Task: estimate the PBEsol on HSE06 geometries result for interstitial Al in alpha-Al2O3 (R-3c) (charge 0, spin 1/2, about C3 symmetry, nucleus: Al with 3 O at 1.80 Å and 1 Al at 2.24 Å, part of the defect, 2.42 Å from the atom with the most spin) (remark: the state is in doubt; the isotropic part lacks core polarization).
Answer: isotropic ²⁷Al hyperfine coupling a 333 MHz and axial ²⁷Al hyperfine coupling b (A∥ = a + 2b) 45.9 MHz